PBEsol gives tetragonal Au4La5YZn2 (I4mm, tetragonal) an incompressibility of 68 GPa.
MACE-MPA-0 (machine-learned potential) gives tetragonal Cd4ScZr3 (I4mm, tetragonal) an incompressibility of 62 GPa.
PET-OMat-S (machine-learned potential) gives cubic Pd7Ti (Fm-3m, cubic) an incompressibility of 165 GPa.
rVV10 gives monoclinic F2NiS6 (C2/m, monoclinic) an incompressibility of 25 GPa.
PBEsol gives trigonal Cl6MnRbSc (P312, trigonal) an incompressibility of 18 GPa.
PBEsol predicts that tetragonal Pd2Pt (I4/mmm, tetragonal) has an incompressibility of 232 GPa.
optB88-vdW gives tetragonal Cd2InLiTe4 (I-42m, tetragonal) an incompressibility of 31 GPa.
rVV10 predicts that trigonal Mo3S5Se (P3m1, trigonal) has an incompressibility of 56 GPa.
PET-OMAD-S (machine-learned potential) gives Ca2ScSe3 (Immm) an incompressibility of 59 GPa.
PET-MAD-S 1.6 (machine-learned potential) gives tetragonal N2TaZn (I41/amd, tetragonal) an incompressibility of 276 GPa.
MACE-MPA-0 (machine-learned potential) gives Rh3CuIn4 (P4/mmm) an incompressibility of 122 GPa.
SevenNet-l3i5 (machine-learned potential) predicts that rhombohedral Co3CuTa2 (R-3m, rhombohedral) has an incompressibility of 236 GPa.
r2SCAN predicts that CrVO4-type GaO4P (Cmcm, orthorhombic) has an incompressibility of 125 GPa.
SevenNet-0 (machine-learned potential) predicts that monoclinic CsGd3Na2S6 (C2/m, monoclinic) has an incompressibility of 40 GPa.
SevenNet-0 (machine-learned potential) predicts that Be5S4Te (I-4m2) has an incompressibility of 84 GPa.
SevenNet-l3i5 (machine-learned potential) predicts that monoclinic Br3FHRb5 (Cm, monoclinic) has an incompressibility of 13 GPa.
PET-OMAD-S (machine-learned potential) predicts that rhombohedral Hf2Mo3Nb (R-3m, rhombohedral) has an incompressibility of 170 GPa.
LDA+U gives Sc2ZnSiO6 (R3) an incompressibility of 178 GPa.
PET-MAD-S 1.6+D3(BJ) (machine-learned potential) gives LaCuO2 (P63/mmc) an incompressibility of 107 GPa. In experiments on LaCuO2 (delafossite, rhombohedral, R-3m), the bulk modulus is 154 GPa (powder, high-pressure XRD).
PBEsol gives Co4GaAlSn2 (Pmmm) an incompressibility of 172 GPa.
MACE-MPA-0 (machine-learned potential) predicts that monoclinic MgPbS3Se3Sn4 (P2/m, monoclinic) has an incompressibility of 43 GPa.
SevenNet-0 (machine-learned potential) gives monoclinic AgPd3Ta2 (Pm, monoclinic) an incompressibility of 177 GPa.
LDA predicts that SrCaNCl (P-3m1) has an incompressibility of 67 GPa.
PET-OMat-S (machine-learned potential) gives tetragonal AgNiPtTa (I-4m2, tetragonal) an incompressibility of 203 GPa.